First-principles data

Calculations on the point defect Ru_Al in alpha-alumina [R-3c] (charge 0, spin 1/2, about C3 symmetry, nucleus: O with 3 Al at 1.82 to 1.96 Å and 1 Ru at 2.01 Å, 2.01 Å from the atom with the most spin, mean of 3 alike) with r2SCAN on HSE06 geometries yield a quadrupolar coupling constant χ of oxygen-17 of -2.95 MHz and a ∫(ρ↑ − ρ↓) dV over the atom's Voronoi cell of 0.032 electrons. With rev-vdW-DF2, we obtain for the C54-TiSi2(111) surface step SiH3N(CH3)2(a) → SiH2N(CH3)2(a) + H(a) (Si-terminated, 4.4 CH3CH(CH3)O/nm² preadsorbed) (1.36 nm² cell) (remark: the layer has a lower arrangement that the search missed; the surface itself rearranges; counts from the reactant's rearranged layer; the top may be too high, as its layer is in a higher form than the reactant's; the search may have missed a lower arrangement of the layer) a breaking Si-H bond distance at the TS of 1.72 Å, an imaginary frequency of the transition state (magnitude, rigid slab) of 437 cm⁻¹, a q_Bader(ads) at the TS of -0.20 e and a zero-point energy correction to the forward activation energy of -0.07 eV. With LC-ωPBE-D3(BJ)/SMD//B3LYP-D4, we obtain for F⁻-mediated splitting of In(NH2)2(NH3)-NHIn(NH2)2(NH3) (InN model cluster) at its In–N bond under aqueous conditions (3 further explicit waters, etchant at 1 mol/L, a path on which the metal first binds the new group) (remark: this method missed its lab check; the change with temperature is unreliable; the metal has fewer neighbors than in many solids, so may react far more easily than its film; the metal may hold too few waters; ωB97M-V's barriers on metals are below measured ones; forms with a further bridge, which can be much lower, were left out) a log10 of the Eyring rate constant per bond (s⁻¹) at 80 °C and 1 M etchant of 5.4. With PBEsol, we obtain for a H adatom on Ru(10-10) a shortest adatom–Ru bond length at the global-minimum site of 1.86 Å, a perpendicular height over the clean surface's highest atom, in the most favorable site of 0.92 Å, a Bader charge in the ground-state adsorption site of -0.23 e and a magnitude of the adatom's Hirshfeld magnetic moment (spin only) at the lowest-energy site of 0.00 μB. Calculations on the etch step (*O)SnF3 + HF(g) → *OH + SnF4(g) (HF breaking the last Sn-O back bond; once the site has reacted with 2 HF; Sn in place of the reacting Si atom; the site also has a dative bond to *OH) on (101) surface of α-cristobalite SiO2 with a single-silanol density of 4.9 nm⁻² (1.63 nm² cell) with RPBE//r2SCAN+rVV10 (remark: not checked against measurements) yield a ΔE_ads prior to reaction (< 0 when bound) of -0.38 eV, an energy of reaction for infinitely separated reactants and products of -0.11 eV, a rxn energy (sep. reactants → sep. products, best site found) of -0.19 eV, a ΔE (separated reactants → adsorbed products) of 0.11 eV and an energy required to desorb the volatile reaction product of -0.23 eV. With LAK on r2SCAN geometries, we obtain for an O atom (neighbours Ga at 1.82 Å (which has 5 O), Zn at 1.90 Å (4 O), In at 2.12 Å (6 O); 4.23 Å from the defect) at an O vacancy holding one H (charge 0; as H on metal; the missing O was bonded to 3 Ga and 1 Zn; nearest metals Ga at 1.7 Å, Ga at 1.9 Å, Ga at 2.5 Å, Zn at 2.7 Å and Ga at 3.6 Å) in amorphous multicomponent oxide with In, Ga and Zn cations in a mole ratio of 1:4:1 (remark: not checked against measurements; a learned potential made the glass; it may ionize in a larger cell; this form is never the stable one in HSE06) a ¹⁷O Fermi contact term of -86.0 MHz, a smallest-magnitude principal value of the ¹⁷O hyperfine tensor of -76.0 MHz, a ¹⁷O hyperfine coupling Ayy (intermediate-magnitude principal value) of -76.0 MHz and a largest-magnitude principal value of the ¹⁷O hyperfine tensor of -105 MHz. With HISS, we obtain for the Ge_Si–Hf_Si pair in β-silicon nitride (net spin 0 μB at charge 0 and 1 μB at charge -1) (remark: one charge is never the lowest (negative U); the pair isn't bound at some charges) a total mass-weighted distortion ΔQ (0/-1) of 2.38 amu^½ Å and a max. atomic displacement, 0/-1 of 0.14 Å. Calculations on Ge-doped AlAs (F-43m, 6.8×10²⁰ cm⁻³, 3.12% of Al sites substituted) (periodic array of neutral dopants, at the undoped r2SCAN lattice, no spin-orbit coupling) with HSE06 on r2SCAN geometries (remark: not checked against measurements) yield a computed first moment of the majority-spin Ge s-derived in-gap band, measured from the VBM of 1.78 eV, a computed majority-spin Ge s in-gap band minimum relative to the VBM of 1.78 eV, a computed upper edge of the majority-spin Ge s in-gap level relative to the VBM of 1.78 eV, an electron filling of the spin-majority Ge s-derived gap level of 100 % and an on-site Ge contribution to the majority-channel Ge s state in the forbidden gap of 31 %. With r2SCAN molecular dynamics, we obtain for one impact of a neutral 15 eV Ar atom on p(2×2)-reconstructed Si(100) (initially bare, buckled dimers) after an uptake of 10.2 Cl atoms nm⁻² (incident along the normal, aimed at a point 0.1 Å from the highest atom, which is Cl, on a line that passes 0.10 Å from Cl 1.0 Å above the top and 1.68 Å from Si at the top, slab at 0 K) (remark: one trajectory, not a mean) a largest depth attained by Ar along the inward normal from the uppermost host atom (negative above it) of -2.37 Å, a shortest distance reached between the projectile and any chlorine atom of 1.84 Å, a shortest distance reached between the projectile and any silicon atom of 3.03 Å, a maximum Si recoil energy in the slab of 1.18 eV and a maximum Cl recoil energy in the slab of 12.02 eV. With PBEsol on HSE06 geometries, we obtain for Ta on Al's site in wurtzite AlN [P63mc] (charge -1, spin 3/2, about Cs symmetry, nucleus: Al with 4 N at 1.85 to 1.91 Å, 5.25 Å from the atom with the most spin) (remark: sensitive to the k-mesh; the isotropic part lacks core polarization) a ²⁷Al isotropic hyperfine coupling constant of 19.6 MHz and an axial part b of the aluminum-27 hyperfine interaction (A∥ = A_iso + 2b) of 0.63 MHz. Calculations on the metathesis reaction VCl4 + AlI3 → VCl3I + AlClI2 in the gas phase with PBE0-D3(BJ)//ωB97X-D3(BJ) (remark: not checked against measurements) yield a ΔH of reaction at 298 K of -6.7 kJ/mol. Calculations on the reaction SiH3Cl* → SiH2Cl* + H* on Si-terminated MnP-type RhSi(011) (axes b < a < c) precovered with 4.4 PF3 per nm² (1.58 nm² cell) with harmonic transition-state theory on optB88-vdW//rev-vdW-DF2 (remark: the same calculation in rev-vdW-DF2 missed its lab check on clean surfaces' barriers; any barrier to entering the layer is left out) yield a log10(sr) at 300 °C, with sr the reactive sticking coefficient without blocking by the layer of -3.2.